Computed values

## monoclinic HfO<sub>2</sub>(001) fluorinated with 7.6 bridging F per nm², then with O replaced by 2 F at a density of 0.9 per nm², recoil ejection of HfF3 from the surface, kick along the outward normal to the group HfF3 as a whole with ligands that it shared with its neighbours, which has 4 Hf-O and 3 F-Hf bonds to the surface and whose Hf lies 2.30 Å below the highest atom, 1.06 nm² cell at 0 K
r2SCAN meta-GGA results
mean length of its Hf–O bonds with the surface prior to the kick: 2.11 Å
mean length of its F–Hf bonds with the surface prior to the kick: 2.10 Å
mean Hf–F bond distance within the group prior to the kick: 2.09 Å
total Bader charge of the group before recoil: 0.50 e
net Bader charge of the kicked hafnium atom prior to recoil: 2.71 e
mean Bader charge on the bonded Hf neighbors before the kick: 2.67 e